Calculated properties

r2SCAN meta-GGA gives N occupying the oxygen site in amorphous 3:2:1 In-Ga-Zn oxide (remark: a learned potential made the glass; not checked against measurements, and a related check on crystals missed) a standard deviation across sites of the reaction energy ΔE for V_O (q = 0) + ½N2 → filled vacancy (q = -1) at EF = E_CBM of 0.49 eV and a standard deviation across sites of the reaction energy ΔE for V_O (q = +2) + ½N2 → filled vacancy (q = -1) at EF = E_CBM of 0.67 eV. HSE06 hybrid DFT gives F occupying the oxygen site in amorphous 1:1:4 In-Ga-Zn oxide (remark: a learned potential made the glass; not checked against measurements; the sites that gave a value needn't be typical) a standard deviation across sites of the reaction energy ΔE for V_O (q = 0) + ½F2 → filled vacancy (q = +1) at EF = E_CBM of 0.30 eV and a standard deviation across sites of the reaction energy ΔE for V_O (q = +2) + ½F2 → filled vacancy (q = +1) at EF = E_CBM of 0.18 eV.